Calculated properties

Q: What does DFT (PBEsol) give for Cd3SnSe2Te2 (C2/m, no. 12)?
A: The mean distance from the Cd site to its 6 nearest neighbours is 2.926 Å.

Q: What does DFT (PBEsol) give for Al4P2NSb (Pmm2)?
A: The density is 3.389 g/cm³, the mean distance to the nearest neighbour is 2.180 Å, the lattice constant a is 3.663 Å, the lattice constant b is 7.870 Å, the lattice constant c is 5.196 Å and the mean distance from the N site to its 4 nearest neighbours is 1.979 Å.

Q: What does DFT-LDA give for In3AlPSb3 (R3m, no. 160)?
A: The volume is 29.9 Å³ per atom.

Task: estimate the DFT-LDA result for antiperovskite Fe3RhN (Pm-3m).
Answer: density of states within about 0.2 eV of the Fermi level 1.154 states/eV per atom, spin polarisation near the Fermi level -18.61 % and largest spin moment on one atom 2.368 μB

Q: What does PET-OMat-S (machine-learned potential) give for Pt2Pd2GeSi (P-6m2, no. 187)?
A: The volume is 15.0 Å³ per atom.

Q: What does rev-vdW-DF2 give for W3TaS8 (Pmm2, no. 25) ((010)-plane biaxial strain: -3%, cell clamped out of plane)?
A: The density of states within about 0.4 eV of the Fermi level is 0.289 states/eV per atom, the energy relative to the unstrained cell is 32.00 meV/atom and the mean in-plane stress, positive in tension is -9.730 GPa.

Q: What does r2SCAN meta-GGA give for VWCN (Pmn21)?
A: The calculated band gap is 0.00 eV.

Q: What does DFT (PBEsol) give for Ti4C3N (Pm-3m, no. 221)?
A: The energy of formation is -1.31 eV per atom.

Task: estimate the PBE+U result for Al9Ir3Gd2 (Cmcm, no. 63).
Answer: net moment 0.00 μB per atom

Task: estimate the PET-OMat-S (machine-learned potential) result for MgSn2Cd2S5 (Imm2) (+0.8% biaxial strain in the (010) plane).
Answer: energy relative to the unstrained cell 1.072 meV/atom and mean in-plane stress, positive in tension 0.982 GPa

Q: What does DFT (PBEsol) give for L11 CuNi (under an applied pressure of 1.5 GPa) (remark: without LO-TO splitting)?
A: The top optical phonon is 303 cm⁻¹.

Task: estimate the SevenNet-l3i5 (machine-learned potential) result for Cd2MnDy4Li (R-3m, no. 166) (remark: without LO-TO splitting).
Answer: top optical phonon 214 cm⁻¹

Task: estimate the TPSS result for MnTi2O4 (Fd-3m) (+1.5% uniaxial strain along [110], other dimensions held).
Answer: net moment 0.47 μB per atom

Task: estimate the rev-vdW-DF2 result for ordered Ge0.5Si2.5N4 (Pm, no. 6) (biaxial ε_∥ = -1%, (010) plane).
Answer: calculated band gap 3.97 eV

Q: What does GW (G0W0@PBE) give for AlCl3 (C2/m, no. 12) (-1% strain applied along the [010] axis)?
A: The calculated band gap is 7.84 eV.

Q: What does DFT-LDA give for NbTi3Si2Ge2 (Pmmm, no. 47)?
A: The density of states within about 0.2 eV of the Fermi level is 0.609 states/eV per atom.